Computed values

At the r2SCAN ΔSCF on r2SCAN+rVV10 geometries level, an O atom (in OH; bonded to H, and to Si of the surface; donating an H bond to O; one of 2 alike) of reacted H2O2 (split into 2 × OH (on Si)) on H-terminated Si(110) (one H per top-layer Si atom) (coverage 0.80 × 10¹⁴ cm⁻²) (remark: other products may be lower) shows a core-level O 1s binding energy (from the vacuum level of the adsorbate-free surface, calibrated to one measured line) of 536.42 eV. At the r²SCAN level, Si_In–V_O in bixbyite In2O3 (charge +3, C1 symmetry, local vibrational mode: the 2nd highest of 4) (remark: its lab check passed, but had no case like this) shows an isotope shift of the harmonic wavenumber (³⁰Si in place of ²⁸Si at the defect's Si) of -8.4 cm-1. According to HSE06-D3(BJ)//r2SCAN+rVV10, the ligand transfer F* + HCl → Cl* + HF, which hands Cl to a top Pb atom (originally bonded to 7 F) on β-PbF2(111) (1.35 nm² cell) (remark: r2SCAN+rVV10 missed its lab check on barriers; a higher saddle may lie on the way; no saddle was found; other bonds change too) has an overall barrier (largest rise from any state to a later one, desorption included) of 0.64 eV. According to r²SCAN, SiGe (space group F-43m) doped with 3.7×10²⁰ cm⁻³ V occupying 1.56% of the Si sublattice (non-SOC calculation, ordered alloy host at its undoped r2SCAN lattice constants, periodic neutral impurity array) (remark: the same calculation in HSE06 missed its lab check) has an optical effective mass of the holes of 0.377 m_e and a unscreened plasma energy of 1.16 eV. According to HSE06-D3(BJ)//r2SCAN+rVV10, the reaction O-H* + TaCl5 → O-TaCl4* + HCl (first ligand exchange) on amorphous HfO2 with 6.7 OH groups per square nanometer (surface supercell of 1.19 nm²) (remark: r2SCAN+rVV10 missed its lab check on barriers; a higher saddle may lie on the way; one patch of a glass that a learned potential made; the saddle covers only a later part of the step; the saddle covers only part of the step; the saddle may be that of another motion) has a reverse barrier (largest rise from a minimum to a saddle) of 0.82 eV. At the rev-vdW-DF2 on r2SCAN+rVV10 geometries level, one H2O molecule in amorphous Na2Si2O5 (at one cell's bottleneck, in a ring of 1 Na, 5 Si and 6 O atoms, centred 2.21 Å from the nearest atom of the undisturbed glass, closest contact H to O 1.58 Å) (remark: not checked against measurements; a learned potential made the glass; for the intact gas, which may also react with the glass; a lower path may be missing) shows a barrier to permeation (highest point of the easiest path through the glass, relative to the free gas) of 0.27 eV and a barrier to diffusion (highest point of the easiest path through the glass, relative to the lowest site) of 1.40 eV. According to B3LYP-D4/C-PCM, the third intermediate in the aqueous cleavage of the Si-Ge bond of SiH2(GeH3)-GeH3 (a cluster model of SiGe) by F⁻ with NH4⁺ (3 further explicit waters, etchant at 1 mol/L, its parts already together, associative path; at this point: with the bond broken and a new group on the center) has a Si-Ge distance (bond to the leaving group) of 4.464 Å. At the HSE06 level, an O vacancy with added F near the interface of amorphous SiO2 on amorphous InGaZnO4 (0.1 Å into the amorphous SiO2 from interface 2) (remark: one site in one model) shows a net spin moment (charge state -1) of 0.00 μB, a length of the F atom's shortest bond, to Si (charge state -1) of 1.636 Å and an intrinsic atomic orbital (IAO) charge of the F atom (charge state -1) of -0.52 e.